Calculated properties

La2IrZn2 (space group C2/m, monoclinic) / r2SCAN / average volume of lanthanum atoms by Bader partitioning: 24.6 Å3 / average volume of iridium atoms by Bader partitioning: 27.9 Å3 / average volume of zinc atoms by Bader partitioning: 22.7 Å3
Cs2Hg2I4Br2·H2O (space group Pc) / r2SCAN+rVV10 / average volume of cesium atoms by Bader partitioning: 38.5 Å3 / average volume of mercury atoms by Bader partitioning: 26.0 Å3 / average volume of oxygen atoms by Bader partitioning: 21.8 Å3 / average volume of hydrogen atoms by Bader partitioning: 2.9 Å3 / average volume of iodine atoms by Bader partitioning: 49.2 Å3 / average volume of bromine atoms by Bader partitioning: 36.2 Å3
Rb2CeBr4Cl2 (space group C2/m) / r2SCAN+rVV10 / average volume of rubidium atoms by Bader partitioning: 29.4 Å3 / average volume of cerium atoms by Bader partitioning: 18.1 Å3 / average volume of bromine atoms by Bader partitioning: 39.1 Å3 / average volume of chlorine atoms by Bader partitioning: 33.0 Å3
hexagonal WSi2 (space group P6222) / r2SCAN / average volume of tungsten atoms by Bader partitioning: 15.1 Å3 / average volume of silicon atoms by Bader partitioning: 12.5 Å3
C10H8Au2Br6N2 (space group C2/c) / r2SCAN+rVV10 / average volume of nitrogen atoms by Bader partitioning: 11.9 Å3 / average volume of hydrogen atoms by Bader partitioning: 6.1 Å3 / average volume of gold atoms by Bader partitioning: 22.0 Å3 / average volume of carbon atoms by Bader partitioning: 10.3 Å3 / average volume of bromine atoms by Bader partitioning: 35.7 Å3
YTi6Ge4 (space group R-3m) / r2SCAN / average volume of yttrium atoms by Bader partitioning: 15.4 Å3 / average volume of titanium atoms by Bader partitioning: 12.8 Å3 / average volume of germanium atoms by Bader partitioning: 25.0 Å3
Au4Zn (space group I4/m, tetragonal) / r2SCAN / average volume of gold atoms by Bader partitioning: 18.2 Å3 / average volume of zinc atoms by Bader partitioning: 11.5 Å3
Ca11ZnSb9 (space group Iba2, orthorhombic) / r2SCAN+rVV10 / average volume of calcium atoms by Bader partitioning: 15.3 Å3 / average volume of zinc atoms by Bader partitioning: 19.3 Å3 / average volume of antimony atoms by Bader partitioning: 46.5 Å3